Simulation summary

CsAlSbCl7 (Cc, no. 9) by PBE → V/N 39.1 Å3/atom
sulvanite Cu3NbSe4 by r²SCAN+rVV10 → enthalpy of formation -0.58 eV per atom
GdIrSnH2 (P63/mmc, no. 194) by r2SCAN → V/N 14.7 Å3/atom
CaMn2O4 (Fdd2) by r2SCAN → net spin moment 0.00 μB per atom
ScAu2 (I4/mmm, no. 139), non-spin-polarized by r2SCAN → density ρ 13.27 g/cc, atomisation energy per atom 4.50 eV per atom, total density of states (TDOS) at EF 0.34 per eV per atom
H2SiO2 (P41212, no. 92) by G0W0@r²SCAN → calculated Eg,dir − Eg (G0W0, no excitonic effects) 0.00 eV
KCO2F (Pnma, no. 62) by PBE0 → net spin moment 0.00 μB per atom
β-Ca3N2 by an optimally tuned hybrid → calculated energy gap 1.81 eV [expt.: Ca3N2 (α, anti-bixbyite, Ia-3): band gap = 1.55 eV]